First-principles data

NaPt2B2 (Fddd) | DFT-r2SCAN | B-p PDOS at E_F: 0.089 per eV per atom of any kind